Computed values

[HISS] Si on Ga's site with added H near the interface of Al2O3 on cation-terminated In0.5Ga0.5As(001), 3.7 Å inside In0.5Ga0.5As from interface 1, the cation-terminated top In0.5Ga0.5As (001) surface capped by Al2O3 (remark: one site in one model; a metastable level in HSE06; the same calculation in HSE06 missed its lab check): Fermi level position above the In0.5Ga0.5As VBM where the stable charge state changes between +1 and 0 = 0.13 eV